formula  case  theory  remark  magnetic moment of the Ti solute [μB]
titanium on the Al sublattice at the Σ5 (210)[001] symmetric tilt grain boundary in L1₂-ordered Al3Sc  solute coverage 2.68 atoms/nm²  DFT (LDA)  the functionals differ on the solute's moment  0.14